Calculations on silicon-site nickel in zinc-blende SiGe (chemically ordered alloy, most stable configuration at every charge state) with HSE06 hybrid DFT (remark: the same atoms are lower as another defect; the spin is unsure; it may have changed its form; not checked against measurements) yield a change in defect formation energy at -1% strain under uniaxial stress along [110] for charge state 0, most favorable orientation of -84 meV.